First-principles data

When A15 Nb3Al (Pm-3n) is calculated with r2SCAN meta-GGA, the crystal density is 7.29 g/cm³, the E_compound − E_competing phases is 37 meV/atom, the cohesion energy is 5.95 eV per atom and the D(EF) is 1.65 per eV per atom. Experimentally, it has a density of 7.2 g/cm³.